First-principles data

r2SCAN+U gives KNiAsF6 in P3 a NV (300 K) of 1.2e+21 cm^-3, a splitting between the top valence band and the next same-spin band of 0.78 eV and an energy separation between the spin-up and spin-down valence-band maxima of 0.11 eV.

r2SCAN+U gives Ba2GaWO6 in R-3m a NV (300 K) of 5.3e+20 cm^-3, a splitting between the top valence band and the next same-spin band of 0.19 eV and an energy separation between the spin-up and spin-down valence-band maxima of 2.43 eV.

r2SCAN+U predicts that UB4O8 in C2/c has a NV (300 K) of 9.5e+19 cm^-3, a splitting between the top valence band and the next same-spin band of 0.31 eV and an energy separation between the spin-up and spin-down valence-band maxima of 1.60 eV.

r2SCAN+U+rVV10 predicts that HgTi2Br6 in C2/m has a NV (300 K) of 2.6e+19 cm^-3, a splitting between the top valence band and the next same-spin band of 0.21 eV and an energy separation between the spin-up and spin-down valence-band maxima of 0.05 eV.

r2SCAN+U predicts that Mg2FeNb2O8 in C2/c has a NV (300 K) of 7.8e+20 cm^-3, a splitting between the top valence band and the next same-spin band of 0.00 eV and an energy separation between the spin-up and spin-down valence-band maxima of 1.19 eV.

r2SCAN+rVV10 gives ZnPaCl6 in C2/m a NV (300 K) of 2.6e+21 cm^-3, a splitting between the top valence band and the next same-spin band of 2.68 eV and an energy separation between the spin-up and spin-down valence-band maxima of 2.72 eV.

r2SCAN+U predicts that CeNiUO6 in P-31c has a NV (300 K) of 7.7e+20 cm^-3, a splitting between the top valence band and the next same-spin band of 0.00 eV and an energy separation between the spin-up and spin-down valence-band maxima of 0.22 eV.

r2SCAN+U predicts that Na2Ni(PO4)F in P21/c has a NV (300 K) of 1.5e+20 cm^-3, a splitting between the top valence band and the next same-spin band of 0.00 eV and an energy separation between the spin-up and spin-down valence-band maxima of 0.24 eV.

r²SCAN gives hexagonal Eu2O3 a NV (300 K) of 2.5e+20 cm^-3, a splitting between the top valence band and the next same-spin band of 0.00 eV and an energy separation between the spin-up and spin-down valence-band maxima of 1.03 eV.

r²SCAN predicts that K4BiPu3O12 in I4/mmm has a NV (300 K) of 2.7e+20 cm^-3, a splitting between the top valence band and the next same-spin band of 0.27 eV and an energy separation between the spin-up and spin-down valence-band maxima of 0.61 eV.

r2SCAN+U predicts that CaMg30CoO32 in P4/mmm has a NV (300 K) of 1.6e+20 cm^-3, a splitting between the top valence band and the next same-spin band of 0.45 eV and an energy separation between the spin-up and spin-down valence-band maxima of 0.20 eV.

r2SCAN+U gives K3FeO4 in Pnma a NV (300 K) of 1.2e+20 cm^-3, a splitting between the top valence band and the next same-spin band of 0.00 eV and an energy separation between the spin-up and spin-down valence-band maxima of 1.19 eV.

r2SCAN+U+rVV10 predicts that K2MnBr6 in P21/c has a NV (300 K) of 1.4e+20 cm^-3, a splitting between the top valence band and the next same-spin band of 0.00 eV and an energy separation between the spin-up and spin-down valence-band maxima of 0.03 eV.

r2SCAN+U gives CdMn2SnO6 in R3 a NV (300 K) of 7.6e+19 cm^-3, a splitting between the top valence band and the next same-spin band of 0.22 eV and an energy separation between the spin-up and spin-down valence-band maxima of 1.53 eV.

r2SCAN+rVV10 gives Pb2InPuBr8 in P2/m a NV (300 K) of 2.5e+19 cm^-3, a splitting between the top valence band and the next same-spin band of 0.07 eV and an energy separation between the spin-up and spin-down valence-band maxima of 0.19 eV.

r2SCAN+U gives Ra2MoF8 in C2/m a NV (300 K) of 1e+21 cm^-3, a splitting between the top valence band and the next same-spin band of 0.26 eV and an energy separation between the spin-up and spin-down valence-band maxima of 1.71 eV.

r²SCAN gives ZnMn3Cr8S16 in R3m a NV (300 K) of 4.5e+19 cm^-3, a splitting between the top valence band and the next same-spin band of 0.00 eV and an energy separation between the spin-up and spin-down valence-band maxima of 0.14 eV.

r²SCAN gives KZnPd2F8 in P-1 a NV (300 K) of 3.3e+20 cm^-3, a splitting between the top valence band and the next same-spin band of 0.43 eV and an energy separation between the spin-up and spin-down valence-band maxima of 0.52 eV.

r2SCAN+U predicts that Cs2ZnFe3F12 in C2/m has a NV (300 K) of 1.2e+21 cm^-3, a splitting between the top valence band and the next same-spin band of 2.70 eV and an energy separation between the spin-up and spin-down valence-band maxima of 1.63 eV.

r2SCAN+U gives KCoSbF6 in P3 a NV (300 K) of 4.3e+20 cm^-3, a splitting between the top valence band and the next same-spin band of 0.24 eV and an energy separation between the spin-up and spin-down valence-band maxima of 0.38 eV.

r2SCAN+U gives Co3TeO8 in P1 a NV (300 K) of 5.1e+20 cm^-3, a splitting between the top valence band and the next same-spin band of 0.27 eV and an energy separation between the spin-up and spin-down valence-band maxima of 0.37 eV.

r2SCAN+rVV10 gives RbNaPuS3 in P21/m a NV (300 K) of 4.3e+19 cm^-3, a splitting between the top valence band and the next same-spin band of 0.02 eV and an energy separation between the spin-up and spin-down valence-band maxima of 0.59 eV.

r2SCAN+U gives Sr2FeMoO6 in P21/c a NV (300 K) of 6.2e+19 cm^-3, a splitting between the top valence band and the next same-spin band of 0.08 eV and an energy separation between the spin-up and spin-down valence-band maxima of 1.15 eV.

r²SCAN predicts that V5Se4S4 in C2/m has a NV (300 K) of 1.6e+20 cm^-3, a splitting between the top valence band and the next same-spin band of 0.14 eV and an energy separation between the spin-up and spin-down valence-band maxima of 0.24 eV.

r2SCAN+U predicts that Mn6O11F in Cm has a NV (300 K) of 4.4e+19 cm^-3, a splitting between the top valence band and the next same-spin band of 0.96 eV and an energy separation between the spin-up and spin-down valence-band maxima of 0.79 eV.

r2SCAN+U predicts that Li3Mg2UO6 in C2/m has a NV (300 K) of 2e+21 cm^-3, a splitting between the top valence band and the next same-spin band of 1.31 eV and an energy separation between the spin-up and spin-down valence-band maxima of 1.27 eV.

r²SCAN predicts that NaCoIO6 in P312 has a NV (300 K) of 9.4e+20 cm^-3, a splitting between the top valence band and the next same-spin band of 0.01 eV and an energy separation between the spin-up and spin-down valence-band maxima of 0.26 eV.

r²SCAN gives Ca4Mg4O(PO4)4F3 in C2 a NV (300 K) of 1.2e+21 cm^-3, a splitting between the top valence band and the next same-spin band of 0.00 eV and an energy separation between the spin-up and spin-down valence-band maxima of 0.02 eV.

r2SCAN+rVV10 gives Fr2KEuBr6 in Fm-3m a NV (300 K) of 1.1e+20 cm^-3, a splitting between the top valence band and the next same-spin band of 0.00 eV and an energy separation between the spin-up and spin-down valence-band maxima of 0.11 eV.

r2SCAN+U predicts that Zn2Fe3CrO8 in R-3m has a NV (300 K) of 2.1e+20 cm^-3, a splitting between the top valence band and the next same-spin band of 0.00 eV and an energy separation between the spin-up and spin-down valence-band maxima of 0.10 eV.

r²SCAN gives spinel CuFeCr4S8 a NV (300 K) of 2.7e+19 cm^-3, a splitting between the top valence band and the next same-spin band of 0.00 eV and an energy separation between the spin-up and spin-down valence-band maxima of 0.21 eV.

r²SCAN predicts that EuBeH4 in Pnma has a NV (300 K) of 1.7e+21 cm^-3 and a splitting between the top valence band and the next same-spin band of 0.00 eV.